Within r²SCAN+rVV10, a single Sb adatom at a B step (with a triangular microfacet) of Cu(111) is found to have a d(Cu)_min at the bottom of the step of 2.61 Å, a QTAIM charge at the foot of the step of 0.00 e and a magnitude of the Hirshfeld-partitioned spin moment at the step foot of 0.00 μB.